[LAK on r2SCAN geometries] low-density non-crystalline InGaZnO4 (mass density 5.24 g/cm³), O atom (bonded to 2 In and 1 Ga; 3.35 Å from the defect) at an O vacancy (charge 0; the missing O was bonded to 1 In, 1 Ga and 1 Zn; nearest metals Ga at 1.5 Å, Zn at 1.7 Å, In at 2.3 Å, Zn at 3.0 Å and Zn at 3.2 Å) (remark: such values missed their lab check; a learned potential made the glass; the structure isn't a minimum in HSE06): electric quadrupole coupling constant C_Q of the O-17 nucleus = 2.93 MHz